trigonal Y2AsSb (No. 156)
functional: PET-MAD-S 1.6 (machine-learned potential)
energy relative to the ordered P63/mmc structure: 33.69 meV per atom

P2-sodium cobalt oxide, sheared by +4.5% between the [1-100] and [0001] axes
functional: hybrid DFT (HSE06)
strain-induced change in total energy: 3.684 meV per atom
τ_shear: 2.746 GPa